Calculated properties

Q: What does LAK on r2SCAN geometries give for an O atom (bonded to 3 Ga; 3.63 Å from the defect) at an O vacancy with one H 2.5 Å away (charge -1; as H on metal; the missing O was bonded to 3 Ga; the metals nearest to the vacant site are Ga at 1.1 Å, Ga at 1.6 Å, Ga at 2.5 Å, Ga at 3.1 Å and Ga at 3.4 Å) in amorphous form of Ga2O3 (remark: such values missed their lab check; a learned potential made the glass; metals trap two of the electrons)?
A: The ¹⁷O quadrupolar coupling constant C_Q is 4.06 MHz.

Task: estimate the r2SCAN result for an O atom (bonded to 3 Ga; 2.46 Å from the defect) at an O vacancy with one H 3.0 Å away (charge +1; as H on metal; the missing O was bonded to 2 In and 2 Ga; the metals nearest to the vacant site are In at 2.2 Å, Ga at 2.4 Å, Ga at 2.4 Å, In at 2.8 Å and Ga at 3.4 Å) in amorphous indium-gallium oxide (1:1 In:Ga) (remark: such values missed their lab check; a learned potential made the glass).
Answer: ¹⁷O quadrupolar coupling constant C_Q 6.64 MHz and EFG asymmetry parameter η 0.51

Q: What does r2SCAN give for an O atom (bonded to 3 In and 2 Zn; to 2 In and 2 Zn without the defect; 3.72 Å from the defect) at an O vacancy with one H 3.4 Å away (charge -1; as H on metal; the missing O was bonded to 3 In and 1 Zn; the metals nearest to the vacant site are In at 1.7 Å, Zn at 2.0 Å, Zn at 2.2 Å, Zn at 2.7 Å and Zn at 3.0 Å) in amorphous indium-zinc oxide (1:3 In:Zn) (remark: such values missed their lab check; a learned potential made the glass; it may ionize in a larger cell; metals trap two of the electrons, and in HSE06 such forms are almost never as stable as charge +1)?
A: The ¹⁷O quadrupolar coupling constant C_Q is -1.39 MHz and the EFG asymmetry parameter η is 0.54.

Q: What does LAK on r2SCAN geometries give for an O atom (bonded to 2 In and 1 Ga; 3.54 Å from the defect) at an O vacancy holding one H (charge -1; as H on metal; the missing O was bonded to 2 Ga and 1 Zn; nearest metals Ga at 1.4 Å, Zn at 1.9 Å, Ga at 2.3 Å, Ga at 3.0 Å and Zn at 3.4 Å) in amorphous form of InGaZnO4 (remark: such values missed their lab check; a learned potential made the glass; it may ionize in a larger cell; metals trap two of the electrons, and in HSE06 such forms are almost never as stable as charge +1)?
A: The ¹⁷O quadrupolar coupling constant C_Q is 4.22 MHz.

Task: estimate the LAK on r2SCAN geometries result for an O atom (bonded to 4 In; 3.96 Å from the defect) at interstitial H (charge +1; as a hydroxyl; nearest metals In at 2.5 Å, In at 2.6 Å, In at 2.7 Å, In at 2.7 Å and Ga at 3.2 Å) in amorphous indium-gallium oxide (2:1 In:Ga) (remark: such values missed their lab check; a learned potential made the glass).
Answer: ¹⁷O quadrupolar coupling constant C_Q -2.63 MHz

Task: estimate the r2SCAN result for an O atom (bonded to 2 Ga and 2 Zn; 2.90 Å from the defect) at interstitial H (charge +1; as a hydroxyl; nearest metals Ga at 2.4 Å, Zn at 2.5 Å, Zn at 2.5 Å, Ga at 2.6 Å and Ga at 2.8 Å) in amorphous gallium-zinc oxide (5:1 Ga:Zn) (remark: such values missed their lab check; a learned potential made the glass).
Answer: ¹⁷O quadrupolar coupling constant C_Q 3.74 MHz and EFG asymmetry parameter η 0.69

Q: What does r2SCAN with semicore states give for an O atom (bonded to 1 Ga and 3 Zn at 1.85 to 2.08 Å) in amorphous In-Ga-Zn-O (In:Ga:Zn = 1:3:6) (defect-free, quenched sample 6) (remark: such values missed their lab check; a learned potential made the glass)?
A: The ¹⁷O quadrupolar coupling constant C_Q is -4.02 MHz.

Q: What does r2SCAN give for an O atom (bonded to 1 In and 2 Zn; 3.81 Å from the defect) at an O vacancy (charge +2; the missing O was bonded to 2 In and 2 Zn; nearest metals In at 2.2 Å, Zn at 2.2 Å, In at 2.3 Å, Zn at 2.8 Å and Zn at 3.4 Å) in amorphous indium-zinc oxide (1:2 In:Zn) (remark: such values missed their lab check; a learned potential made the glass)?
A: The ¹⁷O quadrupolar coupling constant C_Q is 4.45 MHz and the EFG asymmetry parameter η is 0.10.

Task: estimate the HSE06 on r2SCAN geometries result for an O atom (bonded to 2 In and 2 Ga; 2.89 Å from the defect) at interstitial H (charge +1; as a hydroxyl; nearest metals Ga at 2.4 Å, In at 2.6 Å, Ga at 2.7 Å, Ga at 2.7 Å and In at 3.2 Å) in amorphous In-Ga-Zn-O (In:Ga:Zn = 3:2:1) (remark: such values missed their lab check; a learned potential made the glass).
Answer: ¹⁷O quadrupolar coupling constant C_Q 3.11 MHz

Task: estimate the r2SCAN with semicore states result for an O atom (bonded to 1 In and 2 Ga at 1.85 to 2.21 Å) in amorphous indium-gallium oxide (1:2 In:Ga) (defect-free, quenched sample 6) (remark: such values missed their lab check; a learned potential made the glass).
Answer: ¹⁷O quadrupolar coupling constant C_Q 5.16 MHz

Task: estimate the LAK on r2SCAN geometries result for an O atom (bonded to 2 In and 2 Zn; 3.62 Å from the defect) at an O vacancy with one H 2.0 Å away (charge -1; as H on metal; the missing O was bonded to 3 In and 1 Zn; the metals nearest to the vacant site are Zn at 1.5 Å, In at 2.0 Å, In at 2.3 Å, In at 2.8 Å and In at 3.0 Å) in amorphous indium-zinc oxide (1:1 In:Zn) (remark: such values missed their lab check; a learned potential made the glass; it may ionize in a larger cell; metals trap two of the electrons, and in HSE06 such forms are almost never as stable as charge +1).
Answer: ¹⁷O quadrupolar coupling constant C_Q 4.00 MHz

Q: What does HSE06 on r2SCAN geometries give for an O atom (bonded to 1 In, 1 Ga and 2 Zn; 2.77 Å from the defect) at an O vacancy (charge +2; the missing O was bonded to 2 In and 1 Ga; nearest metals Ga at 2.4 Å, In at 2.4 Å, In at 2.4 Å, Zn at 3.0 Å and In at 3.6 Å) in amorphous In-Ga-Zn-O (In:Ga:Zn = 1:2:1) (remark: such values missed their lab check; a learned potential made the glass)?
A: The ¹⁷O quadrupolar coupling constant C_Q is 4.26 MHz.

Q: What does r2SCAN give for an O atom (neighbours Ga at 1.82 Å (which has 4 O), Ga at 1.84 Å (4 O), Zn at 2.08 Å (4 O); 2.6 Å from the defect) at an O vacancy with one H 2.5 Å away (charge -1; as H on metal; the missing O was bonded to 1 Ga and 2 Zn; the metals nearest to the vacant site are Ga at 1.6 Å, Zn at 1.7 Å, Zn at 2.2 Å, Ga at 2.9 Å and Ga at 3.3 Å) in amorphous gallium-zinc oxide (1:1 Ga:Zn) (remark: such values missed their lab check; a learned potential made the glass; metals trap two of the electrons)?
A: The ¹⁷O quadrupolar coupling constant C_Q is 5.68 MHz and the EFG asymmetry parameter η is 0.14.

Q: What does HSE06 on r2SCAN geometries give for an O atom (bonded to 2 In and 1 Ga; 2.66 Å from the defect) at an O vacancy holding one H (charge -1; as H on metal; the missing O was bonded to 2 In and 2 Ga; nearest metals Ga at 1.8 Å, In at 2.4 Å, Ga at 2.5 Å, In at 3.1 Å and In at 3.3 Å) in amorphous In-Ga-Zn-O (In:Ga:Zn = 2:3:1) (remark: such values missed their lab check; a learned potential made the glass; it may ionize in a larger cell; metals trap two of the electrons, and in HSE06 such forms are almost never as stable as charge +1)?
A: The ¹⁷O quadrupolar coupling constant C_Q is 6.21 MHz.

Task: estimate the r2SCAN with semicore states result for an O atom (bonded to 1 In and 3 Ga at 1.89 to 2.16 Å) in amorphous In-Ga oxide (In:Ga = 3:1) (defect-free, quenched sample 5) (remark: such values missed their lab check; a learned potential made the glass).
Answer: ¹⁷O quadrupolar coupling constant C_Q 2.37 MHz

Q: What does LAK on r2SCAN geometries give for an O atom (bonded to 1 In and 2 Ga; 2.90 Å from the defect) at an O vacancy (charge +2; the missing O was bonded to 1 In and 2 Ga; nearest metals Ga at 2.1 Å, In at 2.1 Å, Ga at 2.6 Å, Ga at 3.0 Å and In at 3.5 Å) in amorphous In-Ga-Zn oxide (In:Ga:Zn = 1:4:1) (remark: such values missed their lab check; a learned potential made the glass)?
A: The ¹⁷O quadrupolar coupling constant C_Q is 4.90 MHz.

Q: What does LAK on r2SCAN geometries give for an O atom (bonded to 3 Ga; 3.16 Å from the defect) at an O vacancy holding two H (charge +2; as one H on metal and a hydroxyl; the missing O was bonded to 3 Ga; nearest metals Ga at 1.9 Å, Ga at 2.2 Å, Ga at 2.3 Å, In at 3.5 Å and Ga at 3.7 Å) in amorphous In-Ga oxide (In:Ga = 1:5) (remark: such values missed their lab check; a learned potential made the glass)?
A: The ¹⁷O quadrupolar coupling constant C_Q is 5.28 MHz.

Task: estimate the LAK on r2SCAN geometries result for an O atom (bonded to 4 Zn; 2.82 Å from the defect) at an O vacancy holding two H (charge 0; as two H on metals; the missing O was bonded to 2 In and 2 Zn; nearest metals Zn at 2.1 Å, Zn at 2.1 Å, In at 2.2 Å, In at 2.8 Å and Zn at 3.2 Å) in amorphous indium-zinc oxide (1:5 In:Zn) (remark: such values missed their lab check; a learned potential made the glass).
Answer: ¹⁷O quadrupolar coupling constant C_Q -2.16 MHz

Q: What does r2SCAN give for an O atom (bonded to 2 Ga and 2 Zn; 3.46 Å from the defect) at interstitial H (charge +1; as a hydroxyl; nearest metals Ga at 2.5 Å, Zn at 2.6 Å, Ga at 2.7 Å, In at 2.7 Å and In at 2.8 Å) in amorphous In-Ga-Zn-O (In:Ga:Zn = 1:1:2) (remark: such values missed their lab check; a learned potential made the glass; includes a lasting rearrangement of the glass)?
A: The ¹⁷O quadrupolar coupling constant C_Q is 2.42 MHz and the EFG asymmetry parameter η is 0.79.

Q: What does LAK on r2SCAN geometries give for an O atom (bonded to 1 Ga and 2 Zn; to 2 Ga and 1 Zn without the defect; 2.31 Å from the defect) at interstitial H (charge -1; as a hydroxyl; nearest metals Ga at 2.4 Å, Zn at 2.4 Å, Zn at 2.5 Å, Zn at 2.6 Å and Zn at 2.7 Å) in amorphous gallium-zinc oxide (1:2 Ga:Zn) (remark: such values missed their lab check; a learned potential made the glass; metals trap two of the electrons, and in HSE06 such forms are almost never as stable as charge +1)?
A: The ¹⁷O quadrupolar coupling constant C_Q is 4.65 MHz.

Q: What does LAK on r2SCAN geometries give for an O atom (bonded to 1 In, 1 Ga and 2 Zn; to 1 In and 2 Zn without the defect; 3.51 Å from the defect) at an O vacancy holding two H (charge +2; as one H on metal and a hydroxyl; the missing O was bonded to 1 Ga and 3 Zn; nearest metals Zn at 1.9 Å, Zn at 2.0 Å, Zn at 2.3 Å, Ga at 3.1 Å and Zn at 3.4 Å) in amorphous In-Ga-Zn-O (In:Ga:Zn = 2:1:3) (remark: such values missed their lab check; a learned potential made the glass)?
A: The ¹⁷O quadrupolar coupling constant C_Q is -1.93 MHz.

Task: estimate the HSE06 on r2SCAN geometries result for an O atom (bonded to 3 In and 1 Zn; 3.67 Å from the defect) at an O vacancy holding one H (charge +1; as H on metal; the missing O was bonded to 4 In; nearest metals In at 2.0 Å, In at 2.4 Å, In at 2.4 Å, In at 2.9 Å and In at 3.4 Å) in amorphous indium-zinc oxide (5:1 In:Zn) (remark: such values missed their lab check; a learned potential made the glass).
Answer: ¹⁷O quadrupolar coupling constant C_Q 1.52 MHz

Q: What does r2SCAN give for an O atom (neighbours Zn at 1.96 Å (which has 4 O), Zn at 1.99 Å (3 O), Zn at 2.06 Å (4 O), Zn at 2.10 Å (5 O); 2.49 Å from the defect) at an O vacancy (charge 0; the missing O was bonded to 1 Ga and 2 Zn; nearest metals Zn at 1.6 Å, Zn at 1.6 Å, Ga at 1.6 Å, Zn at 3.2 Å and Zn at 3.4 Å) in amorphous gallium-zinc oxide (1:5 Ga:Zn) (remark: such values missed their lab check; a learned potential made the glass)?
A: The ¹⁷O quadrupolar coupling constant C_Q is 3.72 MHz and the EFG asymmetry parameter η is 0.60.

Task: estimate the r2SCAN with semicore states result for an O atom (bonded to 4 In at 2.19 to 2.34 Å) in amorphous In-Zn oxide (In:Zn = 2:1) (defect-free, quenched sample 6) (remark: such values missed their lab check; a learned potential made the glass).
Answer: ¹⁷O quadrupolar coupling constant C_Q 2.88 MHz

Q: What does LAK on r2SCAN geometries give for an O atom (bonded to 1 In, 1 Ga and 1 Zn; 3.40 Å from the defect) at an O vacancy holding one H (charge -1; as H on metal; the missing O was bonded to 1 Ga and 2 Zn; nearest metals Zn at 1.6 Å, Ga at 1.6 Å, Zn at 2.6 Å, Zn at 2.7 Å and Zn at 3.4 Å) in amorphous In-Ga-Zn-O (In:Ga:Zn = 2:1:1) (remark: such values missed their lab check; a learned potential made the glass; it may ionize in a larger cell; metals trap two of the electrons, and in HSE06 such forms are almost never as stable as charge +1)?
A: The ¹⁷O quadrupolar coupling constant C_Q is -2.96 MHz.

Task: estimate the HSE06 on r2SCAN geometries result for an O atom (bonded to 2 In and 2 Zn; 2.91 Å from the defect) at an O vacancy holding one H (charge +1; as H on metal; the missing O was bonded to 4 Zn; nearest metals Zn at 1.9 Å, Zn at 1.9 Å, Zn at 1.9 Å, Zn at 2.2 Å and Ga at 3.4 Å) in amorphous In-Ga-Zn oxide (In:Ga:Zn = 5:1:6) (remark: such values missed their lab check; a learned potential made the glass).
Answer: ¹⁷O quadrupolar coupling constant C_Q -2.03 MHz

Q: What does r2SCAN with semicore states give for an O atom (bonded to 3 Ga and 1 Zn at 1.86 to 2.17 Å) in amorphous gallium-zinc oxide (2:1 Ga:Zn) (defect-free, quenched sample 6) (remark: such values missed their lab check; a learned potential made the glass)?
A: The ¹⁷O quadrupolar coupling constant C_Q is -2.02 MHz.

Task: estimate the LAK on r2SCAN geometries result for an O atom (bonded to 3 In; 3.23 Å from the defect) at an O vacancy (charge 0; the missing O was bonded to 3 In; nearest metals In at 1.9 Å, In at 2.0 Å, In at 2.3 Å, In at 2.5 Å and In at 3.4 Å) in amorphous In2O3 (remark: such values missed their lab check; a learned potential made the glass; it may ionize in a larger cell; includes a lasting rearrangement of the glass).
Answer: ¹⁷O quadrupolar coupling constant C_Q 3.59 MHz

Q: What does LAK on r2SCAN geometries give for an O atom (bonded to 1 Ga and 2 Zn; to 1 Ga and 3 Zn without the defect; 2.51 Å from the defect) at an O vacancy (charge +2; the missing O was bonded to 1 In, 1 Ga and 1 Zn; nearest metals Zn at 2.7 Å, Zn at 2.7 Å, Ga at 2.8 Å, In at 3.1 Å and Ga at 3.6 Å) in amorphous In-Ga-Zn-O (In:Ga:Zn = 2:1:2) (remark: such values missed their lab check; a learned potential made the glass; includes a lasting rearrangement of the glass; the sign means little, as η is near 1)?
A: The ¹⁷O quadrupolar coupling constant C_Q is 4.69 MHz.

Q: What does HSE06 on r2SCAN geometries give for an O atom (bonded to 3 In; 3.13 Å from the defect) at an O vacancy with one H 3.3 Å away (charge -1; as H on metal; the missing O was bonded to 2 Ga and 1 Zn; the metals nearest to the vacant site are Ga at 1.6 Å, In at 2.0 Å, Ga at 2.2 Å, Zn at 3.3 Å and In at 3.7 Å) in amorphous In-Ga-Zn-O (In:Ga:Zn = 10:1:1) (remark: such values missed their lab check; a learned potential made the glass; it may ionize in a larger cell; metals trap two of the electrons, and in HSE06 such forms are almost never as stable as charge +1; includes a lasting rearrangement of the glass)?
A: The ¹⁷O quadrupolar coupling constant C_Q is 5.63 MHz.

Q: What does HSE06 on r2SCAN geometries give for an O atom (bonded to 3 In and 1 Zn; 3.47 Å from the defect) at interstitial H (charge +1; as a hydroxyl; nearest metals Ga at 2.4 Å, Zn at 2.4 Å, Zn at 2.7 Å, In at 3.0 Å and In at 3.2 Å) in amorphous In-Ga-Zn oxide (In:Ga:Zn = 3:1:1) (remark: such values missed their lab check; a learned potential made the glass)?
A: The ¹⁷O quadrupolar coupling constant C_Q is -2.31 MHz.